Simulation summary

According to r2SCAN+rVV10, the etch step (*O)SiF3 + HF(g) + HF(g) → *OH + HF(g) + SiF4(g) (HF breaking the last Si-O back bond, with a second HF as the proton's relay; once the site has reacted with 2 HF) on α-cristobalite SiO2(101) with 4.9 F per nm² (1.63 nm² cell) has a highest occupied eigenvalue of the reacted slab, referenced to the vacuum level, with no gas-phase products present of -9.10 eV, a lowest unoccupied eigenvalue of the reacted slab, referenced to the vacuum level, with no gas-phase products present of -2.32 eV and an outward dipole difference per cell, μ_final − μ_initial, between the surfaces after and before the step, with any gaseous product desorbed of -0.04 e Å.
According to HSE06//r2SCAN+rVV10, HCl-adsorbed Si(100) (θ = 0.8 HCl/nm², clean starting surface: p(2×2), buckled dimers) (periodic surface cell, 1.18 nm² in area) (remark: r2SCAN+rVV10 missed its lab check on level shifts) has a VBM position of the slab on the absolute vacuum scale of -5.62 eV and an E_LUMO − E_vac of the slab of -4.71 eV.
According to r2SCAN+rVV10, the etch step (*N)2(*NH)Si(OH) + HF(g) + NH3(g) → (*N)2SiF(OH)···*NH2 + NH3(g) (HF adding across the Si-N back bond (to *NH), with NH3 as the proton's relay) on β-Si3N4(0001) with 6.0 OH and 6.0 NH per nm² (1.50 nm² cell) (remark: one edge is a state of the slab's back; the surface is metastable, as it has a lower form) has a HOMO level of the slab before the etch step (E_vac = 0) of -6.62 eV, a lowest unoccupied orbital energy of the initial slab on the absolute vacuum scale of -1.99 eV, a highest occupied eigenvalue of the reacted slab, referenced to the vacuum level, with no gas-phase products present of -6.19 eV and a lowest unoccupied eigenvalue of the reacted slab, referenced to the vacuum level, with no gas-phase products present of -1.56 eV.